DFT results

Q: What does r2SCAN with a full core hole give for the mean spectrum of 8 random O atoms in amorphous oxide with a metal composition of In:Ga:Zn = 2:3:1 (undefected host, quenched structure no. 4, broadening width 1 eV, energies corrected to reproduce the experimental peak in ZnO) (remark: not checked against measurements; a learned potential made the glass)?
A: The peak cross-section of the O K-edge absorption (1st of 2 peaks) is 0.83 Mb and the peak cross-section of the O K-edge absorption (2nd of 2 peaks) is 0.88 Mb.

Q: What does LAK with a full core hole on r2SCAN geometries give for an O atom (neighbours Ga at 1.81 Å (which has 4 O), Zn at 1.94 Å (5 O), Zn at 1.99 Å (3 O); 2.85 Å from the defect) at an O vacancy (charge 0; the missing O was bonded to 1 In, 1 Ga and 1 Zn; nearest metals In at 1.7 Å, Zn at 2.0 Å, Ga at 2.1 Å, Zn at 2.8 Å and Ga at 3.1 Å) in non-crystalline InGaZnO4 formed by cooling at 3 kelvin per picosecond (1 eV smearing, energy calibration from the experimental ZnO peak position) (remark: not checked against measurements; a learned potential made the glass; it may ionize in a larger cell)?
A: The peak cross-section of the O K-edge absorption (1st of 3 peaks) is 1.11 Mb, the peak cross-section of the O K-edge absorption (2nd of 3 peaks) is 0.57 Mb and the peak cross-section of the O K-edge absorption (3rd of 3 peaks) is 0.45 Mb.